Simulation summary

GdMoB3 [P21/m] / GGA-PBE / calculated density: 8.12 g/cm^3 / energy above the convex hull of competing phases: -26 meV per atom / cohesive energy per atom: 6.33 eV per atom / N(E<sub>F</sub>): 0.30 per eV per atom
CeFe2Si2 [I4/mmm] / r²SCAN / calculated density: 6.22 g/cm^3 / cohesive energy per atom: 5.04 eV per atom / N(E<sub>F</sub>): 0.53 per eV per atom
NiCrVO5 [C2/c] / r²SCAN / calculated density: 4.33 g/cm^3 / energy above the convex hull of competing phases: 45 meV per atom / cohesive energy per atom: 5.53 eV per atom
CsAgBr<sub>2</sub> [Cmcm, no. 63] / r2SCAN+rVV10 / calculated density: 5.03 g/cm^3 / energy above the convex hull of competing phases: -6 meV per atom / cohesive energy per atom: 2.98 eV per atom
Ca2CoAlO5 [P1] / r2SCAN+U / calculated density: 3.86 g/cm^3 / energy above the convex hull of competing phases: 36 meV per atom
cubic cesium hexaiodotitanate / r2SCAN+rVV10 / calculated density: 4.79 g/cm^3 / energy above the convex hull of competing phases: -60 meV per atom / cohesive energy per atom: 3.02 eV per atom
HgMnTe [P4/nmm, no. 129] / r²SCAN / calculated density: 6.85 g/cm^3 / energy above the convex hull of competing phases: 41 meV per atom / cohesive energy per atom: 2.35 eV per atom / N(E<sub>F</sub>): 0.20 per eV per atom
LiAlSiI<sub>8</sub> [P2<sub>1</sub>3, no. 198] / r²SCAN / calculated density: 3.68 g/cm^3 / energy above the convex hull of competing phases: 30 meV per atom / cohesive energy per atom: 2.52 eV per atom
Y6Co6Ni16Sn [Fm-3m] / r²SCAN / calculated density: 7.75 g/cm^3 / energy above the convex hull of competing phases: 40 meV per atom / cohesive energy per atom: 4.78 eV per atom / N(E<sub>F</sub>): 0.57 per eV per atom
trimanganese silicide (Mn<sub>3</sub>Si) [Pm-3n, no. 223], treated as non-magnetic / GGA-PBE / calculated density: 7.34 g/cm^3 / cohesive energy per atom: 4.28 eV per atom / N(E<sub>F</sub>): 1.82 per eV per atom; vs experimental value: Mn3Si (cubic, Fm-3m): density 6.6 g/cm³
NaCaSb [Pnma] / GGA-PBE / calculated density: 3.47 g/cm^3 / energy above the convex hull of competing phases: -37 meV per atom / cohesive energy per atom: 2.68 eV per atom
SiHS [Fdd2] / r²SCAN / calculated density: 1.75 g/cm^3 / energy above the convex hull of competing phases: 36 meV per atom / cohesive energy per atom: 3.68 eV per atom
ThMnSi [P4/nmm, no. 129] / r²SCAN / calculated density: 8.40 g/cm^3 / energy above the convex hull of competing phases: -6 meV per atom / cohesive energy per atom: 5.17 eV per atom / N(E<sub>F</sub>): 0.43 per eV per atom
half-Heusler TiPtGe [F-43m, no. 216] / GGA-PBE / calculated density: 9.76 g/cm^3 / cohesive energy per atom: 5.72 eV per atom
BaGaSiH [P-3m1, no. 164] / r²SCAN / calculated density: 4.69 g/cm^3 / energy above the convex hull of competing phases: 11 meV per atom / cohesive energy per atom: 3.49 eV per atom
CaScFeGa<sub>6</sub> [F-43m, no. 216] / r²SCAN / calculated density: 5.85 g/cm^3 / energy above the convex hull of competing phases: 75 meV per atom / cohesive energy per atom: 3.48 eV per atom / N(E<sub>F</sub>): 0.30 per eV per atom
Eu<sub>4</sub>Be<sub>3</sub>Si<sub>3</sub>F<sub>2</sub> [R3m, no. 160] / r²SCAN / calculated density: 5.58 g/cm^3 / energy above the convex hull of competing phases: 36 meV per atom / cohesive energy per atom: 4.34 eV per atom / N(E<sub>F</sub>): 0.62 per eV per atom
Cu<sub>2</sub>Si<sub>2</sub>PN<sub>5</sub> [Cmc2<sub>1</sub>, no. 36] / r²SCAN / calculated density: 4.79 g/cm^3 / energy above the convex hull of competing phases: 105 meV per atom / cohesive energy per atom: 5.05 eV per atom
Li4CoMn2N3 [C2] / r2SCAN+rVV10 / calculated density: 3.30 g/cm^3 / energy above the convex hull of competing phases: 195 meV per atom / cohesive energy per atom: 3.69 eV per atom
cesium cadmium tribromide (CsCdBr<sub>3</sub>) [Imma, no. 74] / r2SCAN+rVV10 / calculated density: 4.86 g/cm^3 / energy above the convex hull of competing phases: 18 meV per atom / cohesive energy per atom: 2.79 eV per atom; vs experimental value: CsCdBr3 (hexagonal, P63/mmc): density 4.77 g/cm³
Li8Sb2O9 [P-1] / r²SCAN / calculated density: 4.03 g/cm^3 / energy above the convex hull of competing phases: 1 meV per atom / cohesive energy per atom: 4.31 eV per atom
SnSbAsTe [R3m] / rev-vdW-DF2 / calculated density: 6.31 g/cm^3 / energy above the convex hull of competing phases: 28 meV per atom / N(E<sub>F</sub>): 0.10 per eV per atom
KLi2Gd2As3 [P-6m2] / r²SCAN / calculated density: 5.10 g/cm^3 / energy above the convex hull of competing phases: 67 meV per atom / cohesive energy per atom: 3.75 eV per atom / N(E<sub>F</sub>): 0.02 per eV per atom
MnHgSn [P4/nmm, no. 129] / r²SCAN / calculated density: 9.51 g/cm^3 / cohesive energy per atom: 2.27 eV per atom / N(E<sub>F</sub>): 0.367 per eV per atom